Calculated properties

Compound; Case; Functional; Remark; Energy of reaction with all species adsorbed separately [eV]
surface reaction CH3OH(ads) + F(ads) → CH3O(ads) + HF(ads) on Rh(111) bearing 9.9 preadsorbed F per nm²; 1.01 nm² cell; rev-vdW-DF2; "not checked against measurements; an adsorbed state may be short-lived"; -0.50
surface reaction cyclo[CH2CH2CH2CHCH2CH2CHCH](ads) → cod(ads) + H(ads) on Ir(100); cod: 1,5-cyclooctadiene; rev-vdW-DF2; not checked against measurements; -0.56